{"compound": "MoAu₃", "space_group": "#59", "method": "GGA-PBEsol", "v_L (polycrystal) [km/s]": 4.038, "v_t (polycrystal) [km/s]": 1.864, "θ_D^el [K]": 245.3}
{"compound": "Be₂Si₂P₃Sb", "space_group": "#5", "method": "HSE06 hybrid DFT", "E_form [eV per atom]": -0.29}